DFT results

We ran PBEsol+D3(BJ) on the point defect Sb_Te (site 2 of 3) in trigonal Cd4SeTe3 (P3m1) (16.7% Sb) (remark: doubtful) and found that its net spin moment of the cell is 0.114 μB and its largest spin moment on one atom is 0.034 μB.
When cinnabar-type mercury selenide is calculated with DFT-PBEsol, the lattice constant a is 4.262 Å and the lattice constant c is 9.690 Å.
We ran DFT-PBEsol on the tetragonal SrCuNiAs2(100) surface (I-4m2) (6.2 Å film) and found that its work function is 3.75 eV.
When the monoclinic AuAg3(001) surface (C2/m) (9.8 Å film) is calculated with DFT (LDA), the mean distance to the nearest neighbour is 2.778 Å, the distance between the film's outermost nuclei is 8.836 Å and the shortest distance between two atoms is 2.746 Å.
When the point defect Sb_Sn (site 2 of 2) in orthorhombic Sn3GeO8 (Cmmm) (1 in 6) is calculated with DFT-PBEsol (remark: doubtful), the substitution energy is 1.33 eV.
We ran PET-OMat-S (machine-learned potential) on rhombohedral CaMgGe2Si2 (R3m) and found that its shear modulus (Hill average) is 32.24 GPa, its Young's modulus (Hill average) is 80.95 GPa, its elastic constant C11 is 112.7 GPa, its elastic constant C12 is 39.10 GPa, its elastic constant C13 is 27.62 GPa and its elastic constant C33 is 88.59 GPa.
We ran r2SCAN+SOC on the face-centered cubic platinum(001) surface (7.9 Å film) and found that its density of states within about 0.2 eV of the Fermi level is 1.621 states/eV per atom.
We ran DFT-PBEsol on orthorhombic SnSiO4 (Cmmm) and found that its lattice constant a is 6.278 Å, its lattice constant b is 6.436 Å, its lattice constant c is 2.956 Å, its density is 5.860 g/cm³, its mean distance to the nearest neighbour is 1.844 Å and its shortest distance between two atoms is 1.770 Å.